ErDy2Li3S6 (C2/m)
functional: DFT-r2SCAN
electron effective mass mn* (density of states): 1.2 m₀
Nc at 300 K: 3.2e+19 cm^-3
energy difference between the first and second conduction bands: 0.64 eV
mh*: 0.96 m₀
hole density-of-states effective mass: 2.7 m₀
NV (300 K): 1.1e+20 cm^-3

V2ZrSrO8 (C2/m)
functional: DFT-r2SCAN
electron effective mass mn* (density of states): 1.5 m₀
Nc at 300 K: 4.5e+19 cm^-3
energy difference between the first and second conduction bands: 0.38 eV
mh*: 2.4 m₀
hole density-of-states effective mass: 3.1 m₀
NV (300 K): 1.4e+20 cm^-3

AgNb4O13As (Cmcm)
functional: DFT-r2SCAN
electron effective mass mn* (density of states): 1.6 m₀
Nc at 300 K: 5.3e+19 cm^-3
energy difference between the first and second conduction bands: 0.27 eV
mh*: 14 m₀
hole density-of-states effective mass: 13 m₀
NV (300 K): 1.1e+21 cm^-3

Cs2NaMnO4 (P21/m)
functional: r²SCAN+U
electron effective mass mn* (density of states): 8.1 m₀
Nc at 300 K: 5.8e+20 cm^-3
spacing of the two lowest conduction bands in the spin channel of the CBM: 0.00 eV
spin splitting between the conduction band edges: 0.73 eV
mh*: 7.2 m₀
hole density-of-states effective mass: 5.6 m₀

C5H6ClN3O (Pnma)
functional: r²SCAN+rVV10
electron effective mass mn* (density of states): 6.3 m₀
Nc at 300 K: 3.9e+20 cm^-3
energy difference between the first and second conduction bands: 0.00 eV
mh*: 6.3 m₀
hole density-of-states effective mass: 12 m₀
NV (300 K): 1.1e+21 cm^-3

CrAg5Cl8 (Cmmm)
functional: r²SCAN+U
electron effective mass mn* (density of states): 14 m₀
Nc at 300 K: 1.3e+21 cm^-3
spacing of the two lowest conduction bands in the spin channel of the CBM: 0.00 eV
mh*: 1.1 m₀
hole density-of-states effective mass: 2.3 m₀
NV (300 K): 8.9e+19 cm^-3

Ba2VS4 (P21/m)
functional: r²SCAN+rVV10
electron effective mass mn* (density of states): 3.6 m₀
Nc at 300 K: 1.7e+20 cm^-3
spacing of the two lowest conduction bands in the spin channel of the CBM: 0.01 eV
spin splitting between the conduction band edges: 0.68 eV
mh*: 7.9 m₀
hole density-of-states effective mass: 7.3 m₀

C13H14BrNO3 (C2)
functional: r²SCAN+rVV10
electron effective mass mn* (density of states): 3.7 m₀
Nc at 300 K: 1.8e+20 cm^-3
energy difference between the first and second conduction bands: 0.13 eV
mh*: 9.1 m₀
hole density-of-states effective mass: 7.1 m₀
NV (300 K): 4.8e+20 cm^-3

Nd5LiSe8 (I-4)
functional: r²SCAN+rVV10
electron effective mass mn* (density of states): 0.57 m₀
Nc at 300 K: 1.1e+19 cm^-3
energy difference between the first and second conduction bands: 0.13 eV
mh*: 0.89 m₀
hole density-of-states effective mass: 3.0 m₀
NV (300 K): 1.3e+20 cm^-3

Ba2Cu(AsO4)2 (P-1)
functional: DFT-r2SCAN
electron effective mass mn* (density of states): 22 m₀
Nc at 300 K: 2.6e+21 cm^-3
spacing of the two lowest conduction bands in the spin channel of the CBM: 1.89 eV
mh*: 36 m₀
hole density-of-states effective mass: 18 m₀
NV (300 K): 2e+21 cm^-3

rutile-type NiF2
functional: r²SCAN+U
electron effective mass mn* (density of states): 2.4 m₀
Nc at 300 K: 9.2e+19 cm^-3
spacing of the two lowest conduction bands in the spin channel of the CBM: 0.40 eV
mh*: 2.4 m₀
hole density-of-states effective mass: 7.3 m₀
NV (300 K): 4.9e+20 cm^-3

GaAuZn2Te4 (I-42m)
functional: r²SCAN+rVV10
electron effective mass mn* (density of states): 0.073 m₀
Nc at 300 K: 4.9e+17 cm^-3
energy difference between the first and second conduction bands: 1.20 eV
mh*: 0.48 m₀
hole density-of-states effective mass: 1.4 m₀
NV (300 K): 4.2e+19 cm^-3